Computed values

DD-RSH-CAM gives a Ga(Zn) center in MgZnO₂ (space group Pmc2₁) (an ordered alloy) a dNN(Ga–O) at q = +1 of 1.85 Å and a distance of the Ga atom from the lattice site, charge +1 of 0.00 Å.